hexagonal TaCu2 [P6/mmm] | PBEsol | θ_D^el: 371.2 K
trigonal Cr2MoVN4 [P3m1] | PBEsol (remark: without LO-TO splitting) | highest Γ-point phonon frequency: 639 cm-1
W5MoAl2 [P-4m2] | PBEsol | room-temperature resistivity: 22.8 μΩ cm
Mn2InAl [P4/mmm], on the lattice of Mn2InGa | AM05 | theoretical band gap: 0.00 eV
tetragonal ordered Mg0.5Zn2.5Y2Mn [I4mm] | PBEsol | near-Fermi-level density of states (DOS, window half-width ≈ 0.4 eV): 0.821 states/eV per atom | spin polarisation in the vicinity of the Fermi level: -19.44 % | maximum zone-centre phonon frequency ω_max of the modelled cell: 289.3 cm-1 | largest atomic spin magnetic moment: 3.592 Bohr magnetons
cubic PdAl2 [Fm-3m], +1.2% (001) biaxial strain | HSE06 | lowest zone-center optical phonon frequency (negative if imaginary): 230.7 cm-1
monoclinic Rb3GaP2O8 [C2/m] | r²SCAN | ε_s: 8.9
rhombohedral ordered AsSbS1.5Se1.5 [R3m] | PET-OMAD-S+D3(BJ) (machine-learned potential) | mean atomic volume: 21.6 Å³/atom
rhombohedral Ca2Ir3Si [R-3m] | PBEsol | bulk elastic modulus: 162 GPa
CrNb2CN2 [Immm], +3% biaxial strain in the (010) plane | LDA (VWN) | near-Fermi-level density of states (DOS, window half-width ≈ 0.4 eV): 0.518 states/eV per atom | largest atomic spin magnetic moment: 2.114 Bohr magnetons
tetragonal NaBe4As3 [P4/mmm] | PBEsol (remark: without LO-TO splitting) | highest Γ-point phonon frequency: 559 cm-1
monoclinic Sb2S2Te [C2/m] | PET-OMAD-S+D3(BJ) (machine-learned potential) | maximum zone-centre phonon frequency ω_max of the modelled cell: 267.1 cm-1